Computed values

When gaseous CuF (name: copper monofluoride) is calculated with binary-encounter-Bethe (BEB) theory on G0W0 levels//ωB97X-D3(BJ) (remark: not checked against measurements), the peak total electron-impact ionisation cross-section is 5.49 Å² and the electron energy at which the ionization cross section peaks is 129 eV. We ran binary-encounter-Bethe (BEB) theory on Hartree-Fock orbitals with an ωB97M-V threshold on gaseous GeH2(NMe2)2 (name: bis(dimethylamino)germane) (remark: this method missed its lab check) and found that its peak total electron-impact ionisation cross-section is 19.4 Å². When gaseous YCl3(PMe3) (name: trichloro(trimethylphosphine)yttrium) is calculated with binary-encounter-Bethe (BEB) theory on G0W0 levels//ωB97X-D3(BJ) (remark: not checked against measurements), the peak total electron-impact ionisation cross-section is 28.0 Å² and the electron energy at which the ionization cross section peaks is 68 eV. We ran binary-encounter-Bethe (BEB) theory on G0W0 levels//ωB97X-D3(BJ) on gaseous YCp2Br (name: bromobis(cyclopentadienyl)yttrium) (remark: not checked against measurements) and found that its peak total electron-impact ionisation cross-section is 33.1 Å² and its electron energy at which the ionization cross section peaks is 68 eV. We ran binary-encounter-Bethe (BEB) theory on G0W0 levels//ωB97X-D3(BJ) on gaseous Al(NH2)2 (name: diamidoaluminium) (remark: this method missed its lab check) and found that its peak total electron-impact ionisation cross-section is 9.13 Å². We ran binary-encounter-Bethe (BEB) theory on Hartree-Fock orbitals with an ωB97M-V threshold on gaseous Sn(nBu)Cl3 (name: butyltrichlorotin) (remark: this method missed its lab check) and found that its peak total electron-impact ionisation cross-section is 22.3 Å². We ran binary-encounter-Bethe (BEB) theory on G0W0 levels//ωB97X-D3(BJ) on gaseous PdCpF (name: (cyclopentadienyl)fluoropalladium) (remark: not checked against measurements; a ground state's spin is unsure) and found that its peak total electron-impact ionisation cross-section is 18.6 Å² and its electron energy at which the ionization cross section peaks is 82 eV. We ran binary-encounter-Bethe (BEB) theory on G0W0 levels//ωB97X-D3(BJ) on gaseous AlH(PH3) (name: hydrido(phosphine)aluminium) (remark: this method missed its lab check) and found that its peak total electron-impact ionisation cross-section is 10.3 Å². When gaseous Ir(EtCp) (name: (ethylcyclopentadienyl)iridium) is calculated with binary-encounter-Bethe (BEB) theory on G0W0 levels//ωB97X-D3(BJ) (remark: not checked against measurements), the peak total electron-impact ionisation cross-section is 27.5 Å² and the electron energy at which the ionization cross section peaks is 68 eV. When gaseous InMe3(NCMe) (name: (acetonitrile)trimethylindium) is calculated with binary-encounter-Bethe (BEB) theory on Hartree-Fock orbitals with an ωB97M-V threshold (remark: this method missed its lab check), the peak total electron-impact ionisation cross-section is 20.1 Å². When gaseous Zr(MeCp)2 (name: bis(methylcyclopentadienyl)zirconium) is calculated with binary-encounter-Bethe (BEB) theory on G0W0 levels//ωB97X-D3(BJ) (remark: not checked against measurements), the peak total electron-impact ionisation cross-section is 38.2 Å² and the electron energy at which the ionization cross section peaks is 66 eV. We ran binary-encounter-Bethe (BEB) theory on G0W0 levels//ωB97X-D3(BJ) on gaseous SnMeCl (name: chloro(methyl)tin) (remark: this method missed its lab check) and found that its peak total electron-impact ionisation cross-section is 11.5 Å². We ran binary-encounter-Bethe (BEB) theory on Hartree-Fock orbitals with an ωB97M-V threshold on gaseous BCl2I (name: dichloroiodoborane) (remark: this method missed its lab check) and found that its peak total electron-impact ionisation cross-section is 12.5 Å². When gaseous GaMe2(Me-amd) (name: (N,N'-dimethylacetamidinato)dimethylgallium) is calculated with binary-encounter-Bethe (BEB) theory on Hartree-Fock orbitals with an ωB97M-V threshold (remark: this method missed its lab check), the peak total electron-impact ionisation cross-section is 22.9 Å². We ran binary-encounter-Bethe (BEB) theory on G0W0 levels//ωB97X-D3(BJ) on gaseous SbO2 (name: antimony dioxide) (remark: this method missed its lab check) and found that its peak total electron-impact ionisation cross-section is 7.35 Å². When gaseous Sn(dmamp)2 (name: bis(1-dimethylamino-2-methyl-2-propoxo)tin) is calculated with binary-encounter-Bethe (BEB) theory on Hartree-Fock orbitals with an ωB97M-V threshold (remark: this method missed its lab check), the peak total electron-impact ionisation cross-section is 42.0 Å².